crystal; theory; remark; result
a single Cu adatom on Al(111) with Pd in a quarter of its top layer; transition-state theory on r2SCAN+rVV10; "not checked against measurements; the adatom is metastable, as it's lower once it enters or rearranges the surface; the adatom is partly embedded, or the surface buckles under it; probably depends on the cell's size; the added element's arrangement is assumed"; "rate constant k_hop(25 °C) per path, easiest direction 31000 s⁻¹; rate constant k_hop(100 °C) per path, easiest direction 1.4e+06 s⁻¹; rate constant k_hop(250 °C) per path, easiest direction 1e+08 s⁻¹; rate constant k_hop(400 °C) per path, easiest direction 1.1e+09 s⁻¹"
a single Pd adatom on Ir(100); transition-state theory on PBEsol with r2SCAN+rVV10's prefactor; the same calculation in r2SCAN+rVV10 missed its lab check on barriers; "rate constant k_hop(25 °C) per path, easiest direction 0.0015 s⁻¹; rate constant k_hop(100 °C) per path, easiest direction 1.8 s⁻¹; rate constant k_hop(250 °C) per path, easiest direction 5600 s⁻¹; rate constant k_hop(400 °C) per path, easiest direction 490000 s⁻¹"
lone Al adatom on an octahedrally coordinated (1T) ZrS2 monolayer; transition-state theory on HSE06//r2SCAN+rVV10 with r2SCAN+rVV10's prefactor; "the same calculation in r2SCAN+rVV10 missed its lab check on barriers; the program warned about an electronic state; may depend on the cell and k-mesh"; "rate constant k_hop(25 °C) per path, easiest direction 6e+09 s⁻¹; rate constant k_hop(100 °C) per path, easiest direction 2.2e+10 s⁻¹; rate constant k_hop(250 °C) per path, easiest direction 9.7e+10 s⁻¹"
a single Pb adatom on Cu(100); transition-state theory on r2SCAN+rVV10; this method missed its lab check on barriers; "rate constant k_hop(25 °C) per path, easiest direction 890000 s⁻¹; rate constant k_hop(100 °C) per path, easiest direction 1.6e+07 s⁻¹; rate constant k_hop(250 °C) per path, easiest direction 4.1e+08 s⁻¹; rate constant k_hop(400 °C) per path, easiest direction 2.5e+09 s⁻¹"
isolated Pt adatom on Rh(111) under 3% biaxial tensile strain; transition-state theory on PBEsol; "not checked against measurements; only a scale, as the barrier is under 3 kT"; rate constant k_hop(400 °C) per path, easiest direction 1.4e+11 s⁻¹
In monomer on Pt(111); transition-state theory on r2SCAN+rVV10; "this method missed its lab check on barriers; the program warned about an electronic state; only a scale, as the barrier is under 3 kT"; "rate constant k_hop(250 °C) per path, easiest direction 1.3e+11 s⁻¹; rate constant k_hop(400 °C) per path, easiest direction 2.2e+11 s⁻¹"
adsorbed Mo monomer on compressively strained Au(111) (1.5%, biaxial); transition-state theory on RPBE with r2SCAN+rVV10's prefactor; "not checked against measurements; the adatom is metastable, as it's lower once it enters or rearranges the surface; only a scale, as the barrier is under 3 kT"; "rate constant k_hop(25 °C) per path, easiest direction 3.8e+11 s⁻¹; rate constant k_hop(100 °C) per path, easiest direction 5.1e+11 s⁻¹; rate constant k_hop(250 °C) per path, easiest direction 7.2e+11 s⁻¹; rate constant k_hop(400 °C) per path, easiest direction 8.7e+11 s⁻¹"
a single Pt adatom on monolayer 1T-PtS2; transition-state theory on PBEsol with r2SCAN+rVV10's prefactor; the same calculation in r2SCAN+rVV10 missed its lab check on barriers; "rate constant k_hop(25 °C) per path, easiest direction 4.4e+10 s⁻¹; rate constant k_hop(100 °C) per path, easiest direction 9.6e+10 s⁻¹"
Ti monomer on Nb(110); transition-state theory on RPBE with r2SCAN+rVV10's prefactor; "the same calculation in r2SCAN+rVV10 missed its lab check on barriers; functionals disagree on its spin"; "rate constant k_hop(25 °C) per path, easiest direction 2.6e+09 s⁻¹; rate constant k_hop(100 °C) per path, easiest direction 9.7e+09 s⁻¹; rate constant k_hop(250 °C) per path, easiest direction 4.4e+10 s⁻¹"
isolated Ga adatom on F-passivated Si(111) with one F per top-layer Si atom; transition-state theory on r2SCAN+rVV10; "this method missed its lab check on barriers; may depend on the cell and k-mesh; an idealized termination"; "rate constant k_hop(25 °C) per path, easiest direction 2.3e+10 s⁻¹; rate constant k_hop(100 °C) per path, easiest direction 5.3e+10 s⁻¹"
Ta/TiC(100) (single adatom, bare surface); transition-state theory on r2SCAN+rVV10; this method missed its lab check on barriers; "rate constant k_hop(25 °C) per path, easiest direction 1.8e-05 s⁻¹; rate constant k_hop(100 °C) per path, easiest direction 0.064 s⁻¹; rate constant k_hop(250 °C) per path, easiest direction 700 s⁻¹; rate constant k_hop(400 °C) per path, easiest direction 120000 s⁻¹"